| crystal | symmetry | system | method | result |
|---|---|---|---|---|
| Cu2O | Pn-3m | Rh on Cu's site | DFT (r2SCAN) | Bader charge of the Rh atom (defect charge +1) 0.35 e; Bader charge of the Rh atom (defect charge -1) 0.00 e |
| α-TeO2 | P41212 | Rh on Te's site | DFT (r2SCAN) | Bader charge of the Rh atom (defect charge +4) 1.91 e; Bader charge of the Rh atom (defect charge +3) 1.79 e; Bader charge of the Rh atom (defect charge +1) 1.73 e; Bader charge of the Rh atom (defect charge -1) 1.37 e; Bader charge of the Rh atom (defect charge -2) 1.03 e; Bader charge of the Rh atom (defect charge -3) 0.69 e |